Calculated properties

AgNb₈Mo₃O₃₀(O₂) (P1), (012̄) face
functional: r²SCAN
remark: may be polar
surface energy per unit area: 0.42 J m-2

(0001)-oriented HfMn₆Ga₂Sn₄ surface (P6/mmm)
functional: RPBE
N adsorption energy (RPBE): -0.51 eV

Li₂B₂Se₅ (Cmcm)
functional: r²SCAN+rVV10
K0: 20 GPa

orthorhombic indium orthovanadate
functional: r²SCAN+rVV10
total magnetic moment per atom: 0.00 μ_B/atom